AsCa3Sb (Pmm2) (biaxially strained by +2% in the (001) plane) was studied in RPBE (remark: doubtful), where its mean electron mass equals 0.32 electron masses.
Within GGA-PBEsol, C4SiTi3 (P-43m) is found to have a mean electron mass of 0.76 electron masses.